DFT results

NaC6 in P-6m2 by r²SCAN => enthalpy of formation 0.04 eV atom⁻¹
CdInPS in R3m by HSE => calculated energy band gap 1.53 eV
C12N4Si15 in I-43m by HSE => calculated min. direct gap 2.83 eV
NiNbSbO6 in P42nm by r²SCAN+U => magnetic moment 0.00 μB/atom
Be2O7Si2Sr in Pmn2_1 by r²SCAN, of the electrons alone, at long wavelengths => linear birefringence 0.008, n 1.677
B10Ta4Tm in Cmmm by r²SCAN with the coupling to phonons => linear specific heat coefficient at the r2SCAN level 11.91 mJ/(mol K²)
AsPd4Zn2 in P4/mmm by r²SCAN => mean atomic volume 15.2 Å³ per atom
HfO4Sn in P2/c by r²SCAN => magnetic moment 0.00 μB/atom
InO9V3 in P2_1/m by r²SCAN+U => mean atomic volume 12.5 Å³ per atom
Co3Ge in Fm-3m by r²SCAN => maximum magnetic moment on an individual atom 1.85 Bohr magnetons, saturation magnetic polarisation J_s 1.15 T, magnitude of the spin polarization at the Fermi level 54 %, FM stabilisation energy against the most favourable competing order 116 meV per magnetic atom
As2PdTb in P4/nmm by r²SCAN => enthalpy of formation -0.98 eV atom⁻¹
Ba5N10Ti2WZr2 in P4 by r²SCAN+rVV10 => enthalpy of formation -1.41 eV atom⁻¹
NaCdPO4 in Pnma by HSE => calculated energy band gap 4.97 eV
Hf2TiPt3Zn3 in P63/mmc, gap: HSE06 by r²SCAN, with independent particles => thickness for OD 3 at 193 nm 55 nm, optical constant n of the film at a wavelength of 193 nm 1.81, imaginary part of the film's refractive index at 193 nm 1.96
MgTe in Fm-3m, (311) surface by r²SCAN+rVV10 => E_surf 0.55 J/m^2
Ba3SrSc2Ta2O12 in P42/mcm by r²SCAN (remark: without LO-TO splitting) => highest Γ-point phonon frequency 830 cm-1
Ba2Sr2AsPH2 in P21, wavelength: 1550 by HSE06 with independent particles, at 1550 nm => HSE06 refractive index at 1550 nm (for photon energies below the direct gap) 2.51, refractive-index anisotropy Δn at 1550 nm from the HSE06 electronic structure (when below the direct energy gap) 0.073
GaMoO3 in R3m by r²SCAN+U => maximum magnetic moment on an individual atom 1.81 Bohr magnetons, saturation magnetic polarisation J_s 0.00 T, FM stabilisation energy against the most favourable competing order -38.5 meV per magnetic atom
As2Li3Na3 in Cmce by r²SCAN => mean atomic volume 20.2 Å³ per atom
In2P4SnZn in I-42m by a thermal average over PBEsol's bands (fitted to HSE06's) => m*_cond (electrons, HSE06 bands) 0.108 m₀
GaN4O2PSi2 in P1 by r²SCAN => D_calc 3.42 g cm⁻³, signed distance to the hull of all other phases (positive above) 48 meV/atom, E_coh 5.45 eV atom⁻¹
S5Sc2Sn in C2/m, (100)-oriented surface by r²SCAN => ionization potential (IP) 6.63 eV
lanthanum monophosphide in P6_3/mmc, temperature: 300 by Boltzmann equation in r²SCAN => mean phonon Γ/ω at room temperature (r2SCAN BTE) 1.70 %, fractional contribution of intermode tunnelling to κ_ph at room temperature from the phonon Boltzmann equation in r2SCAN 5.00 %
GeOsS4Sn2 in P1 by r²SCAN => enthalpy of formation -0.38 eV atom⁻¹